DFT results

hexagonal In3Rh2Ti3 (No. 189), neutral interstitial B atom, 24-atom cell, from the pure elements by PET-OMat-S (machine-learned potential) => formation energy E_f 0.8 eV